1. the aqueous cleavage of the Sn-O bond of Sn(OH)3-OIn(OH)2(H2O) (a cluster model of an oxide of In, Ga, Zn or Sn, such as IGZO or ITO) by water, 3 further explicit waters, in pure water, hydrolysis: PBE0-D3(BJ)/SMD//B3LYP-D4 (remark: this method missed its lab check; includes the metal's uptake of water; the metal may hold too few waters; forms with a further bridge, which can be much lower, were left out) complexation free energy at 25 °C (reactant complex minus separated reactants) -82.4 kJ/mol, free energy change from the separate reactants to the Sn-O bond-breaking transition state at 25 °C -37.2 kJ/mol, free energy of the product complex with respect to the isolated reactants at 25 °C -41.7 kJ/mol